a-HfO<sub>2</sub> with a surface OH coverage of 6.7 per nm², full inhibitor layer of benzoic acid (bound by PhCOOH + OH* → C7H5O2* + H2O), grafting density 5.0 molecules/nm², 1.19 nm² simulation cell by r2SCAN+rVV10 (remark: this method missed its lab check on layers' densities and losses; one patch of a glass that a learned potential made) → average ΔE of reaction per molecule -0.65 eV